Computed values

strontium telluride (SrTe₂) (P4/nmm, tetragonal)
functional: r2SCAN+rVV10
crystal density: 5.72 g/cm^3
decomposition energy (negative if stable): 145 meV/atom
atomisation energy per atom: 3.53 eV per atom
DOS(E_F): 0.71 per eV per atom

sodium lithium iron fluoride (NaLi₂FeF₆) (R3, rhombohedral)
functional: r2SCAN+U
crystal density: 3.16 g/cm^3
decomposition energy (negative if stable): 11 meV/atom

cesium tantalum telluride (CsTaTe₃) (C222₁, orthorhombic)
functional: r2SCAN+rVV10
crystal density: 6.51 g/cm^3
decomposition energy (negative if stable): -23 meV/atom
atomisation energy per atom: 4.08 eV per atom
DOS(E_F): 0.25 per eV per atom

Cs₃Te₄Cl₂ (Cmmm, orthorhombic), spin polarization neglected
functional: r2SCAN+rVV10
crystal density: 4.88 g/cm^3
atomisation energy per atom: 2.90 eV per atom
DOS(E_F): 0.277 per eV per atom

barium bismuth vanadium oxide (Ba₂BiVO₆) (Cmc2₁, orthorhombic)
functional: DFT-PBEsol
crystal density: 5.71 g/cm^3

KCO₃ (P2₁/c, monoclinic)
functional: DFT-r2SCAN
crystal density: 2.09 g/cm^3
atomisation energy per atom: 4.93 eV per atom

Tl3SbO3 (P63)
functional: DFT-r2SCAN
crystal density: 7.23 g/cm^3
atomisation energy per atom: 3.42 eV per atom

trirutile MgTa₂O₆
functional: DFT-r2SCAN
crystal density: 7.81 g/cm^3
decomposition energy (negative if stable): 6 meV/atom
atomisation energy per atom: 6.99 eV per atom

HfRuH3 (Cmcm)
functional: DFT-r2SCAN
crystal density: 10.88 g/cm^3
decomposition energy (negative if stable): -78 meV/atom
atomisation energy per atom: 4.36 eV per atom
DOS(E_F): 0.20 per eV per atom

LiSiSb (F-43m)
functional: DFT-r2SCAN
crystal density: 4.46 g/cm^3
decomposition energy (negative if stable): 449 meV/atom
atomisation energy per atom: 2.81 eV per atom
DOS(E_F): 0.20 per eV per atom

holmium copper sulfide (HoCuS₂) (P3m1, trigonal)
functional: r2SCAN+rVV10
crystal density: 6.15 g/cm^3
decomposition energy (negative if stable): 10 meV/atom

zinc beryllium sulfide (ZnBe₂S₃) (Cc, monoclinic)
functional: DFT-r2SCAN
crystal density: 3.11 g/cm^3
decomposition energy (negative if stable): 17 meV/atom
atomisation energy per atom: 4.11 eV per atom

Li2NiCoO4 (P2/c)
functional: r2SCAN+U
crystal density: 4.98 g/cm^3
decomposition energy (negative if stable): 5 meV/atom

Bi2O2ClF (P21/m)
functional: r2SCAN+rVV10
crystal density: 8.23 g/cm^3
decomposition energy (negative if stable): 26 meV/atom
atomisation energy per atom: 3.90 eV per atom

manganese indium oxide (Mn₂In₂O₇) (Fd3̄m, cubic)
functional: r2SCAN+U
crystal density: 6.50 g/cm^3
decomposition energy (negative if stable): -26 meV/atom

Zr₃Ru₂Pd intermetallic (P3̄m1, trigonal)
functional: DFT-PBE
crystal density: 9.00 g/cm^3
decomposition energy (negative if stable): 49 meV/atom
atomisation energy per atom: 6.57 eV per atom
DOS(E_F): 0.67 per eV per atom

ordered Zr₀.₂₅Ti₀.₇₅Fe₂Si (Pm3̄m, cubic)
functional: DFT-r2SCAN
crystal density: 7.08 g/cm^3
atomisation energy per atom: 5.18 eV per atom

nickel aluminum germanide (Ni₂Al₂Ge) (P3̄m1, trigonal)
functional: DFT-r2SCAN
crystal density: 6.00 g/cm^3
decomposition energy (negative if stable): 73 meV/atom
atomisation energy per atom: 4.54 eV per atom
DOS(E_F): 0.24 per eV per atom

cesium silver zinc sulfide (CsAgZnS₂) (Cmme, orthorhombic)
functional: r2SCAN+rVV10
crystal density: 4.79 g/cm^3
decomposition energy (negative if stable): -10 meV/atom
atomisation energy per atom: 3.29 eV per atom

lithium beryllium boride (Li₂BeB) (P2₁/m, monoclinic)
functional: DFT-PBE
crystal density: 1.09 g/cm^3
decomposition energy (negative if stable): 8 meV/atom
atomisation energy per atom: 3.39 eV per atom
DOS(E_F): 0.21 per eV per atom

sodium silver selenide (NaAgSe) (Pca2₁, orthorhombic)
functional: DFT-r2SCAN
crystal density: 4.81 g/cm^3
decomposition energy (negative if stable): 79 meV/atom
atomisation energy per atom: 2.83 eV per atom

yttrium hafnium hydride (YHf₂H₆) (I4/mmm, tetragonal)
functional: DFT-r2SCAN
crystal density: 8.77 g/cm^3
decomposition energy (negative if stable): 3 meV/atom
atomisation energy per atom: 4.05 eV per atom
DOS(E_F): 0.16 per eV per atom

TlHCl2 (I4/mcm)
functional: r2SCAN+rVV10
crystal density: 4.85 g/cm^3
decomposition energy (negative if stable): -5 meV/atom
atomisation energy per atom: 2.76 eV per atom

potassium yttrium telluride (KYTe₂) (R3̄m, rhombohedral)
functional: r2SCAN+rVV10
crystal density: 4.55 g/cm^3
decomposition energy (negative if stable): -161 meV/atom
atomisation energy per atom: 4.23 eV per atom

Na2CdZnF6 (R3)
functional: DFT-r2SCAN
crystal density: 4.28 g/cm^3
decomposition energy (negative if stable): 24 meV/atom
atomisation energy per atom: 3.70 eV per atom

Ba(N3)2 (R-3m)
functional: DFT-r2SCAN
crystal density: 2.89 g/cm^3
decomposition energy (negative if stable): 123 meV/atom
atomisation energy per atom: 4.57 eV per atom
lab value: Ba(N3)2 (P21/m): density 3.22 g/cm³

ScVO4 (P2/c)
functional: r2SCAN+rVV10
crystal density: 4.39 g/cm^3
decomposition energy (negative if stable): 39 meV/atom
atomisation energy per atom: 6.57 eV per atom
lab value: ScVO4 (I41/amd): density 3600 kg/m³

monoclinic ScOF
functional: DFT-r2SCAN
crystal density: 3.87 g/cm^3
decomposition energy (negative if stable): -28 meV/atom
atomisation energy per atom: 6.66 eV per atom

Re₂O₅(OH) (Amm2, orthorhombic)
functional: DFT-r2SCAN
crystal density: 7.27 g/cm^3
decomposition energy (negative if stable): 34 meV/atom
atomisation energy per atom: 5.42 eV per atom
DOS(E_F): 0.31 per eV per atom

potassium samarium selenide (KSmSe₂) (R3̄m, rhombohedral)
functional: r2SCAN+rVV10
crystal density: 4.85 g/cm^3
decomposition energy (negative if stable): -174 meV/atom

CsSb₂I₇ (Fmm2, orthorhombic)
functional: r2SCAN+rVV10
crystal density: 4.80 g/cm^3
decomposition energy (negative if stable): 65 meV/atom
atomisation energy per atom: 2.27 eV per atom

thallium actinium cadmium selenide (Tl₂Ac₂CdSe₅) (P3m1, trigonal)
functional: DFT-r2SCAN
crystal density: 6.79 g/cm^3
decomposition energy (negative if stable): 27 meV/atom
atomisation energy per atom: 3.95 eV per atom